Calculated properties

ZnMgSi2P4 (I-4) by r2SCAN meta-GGA → crystal density 2.82 g/cm^3, energy above the lowest-energy combination of other phases 16 meV atom⁻¹, cohesion energy 3.71 eV per atom
Ti2NS2 (P-3m1) by r2SCAN meta-GGA → crystal density 3.78 g/cm^3, energy above the lowest-energy combination of other phases 81 meV atom⁻¹, cohesion energy 5.61 eV per atom, total density of states (TDOS) at EF 0.28 per eV per atom
Ta2CSe (P4/nmm) by r2SCAN meta-GGA → crystal density 11.78 g/cm^3, energy above the lowest-energy combination of other phases 169 meV atom⁻¹, cohesion energy 7.17 eV per atom, total density of states (TDOS) at EF 0.42 per eV per atom
zinc-blende cadmium sulfide by r²SCAN+rVV10 → crystal density 4.79 g/cm^3, energy above the lowest-energy combination of other phases -393 meV atom⁻¹, cohesion energy 2.99 eV per atom; vs experiment: density 4.82 g/cm³ (cubic); CdS (P63mc): cohesive energy 128 kcal/mol
nickel aluminum titanium oxide NiAl2TiO6 (R3) by r²SCAN+U → crystal density 4.59 g/cm^3
Sc6Ni15Si7 (R-3m) by r2SCAN meta-GGA → crystal density 6.07 g/cm^3, energy above the lowest-energy combination of other phases 111 meV atom⁻¹, cohesion energy 5.19 eV per atom, total density of states (TDOS) at EF 0.57 per eV per atom
Ba2O3 (P4/nmm) by r2SCAN meta-GGA → crystal density 5.74 g/cm^3, energy above the lowest-energy combination of other phases 20 meV atom⁻¹, cohesion energy 4.86 eV per atom
TiNdO2N (P2_12_12_1) by HSE06+D3 → crystal density 6.80 g/cm^3, energy above the lowest-energy combination of other phases 4 meV atom⁻¹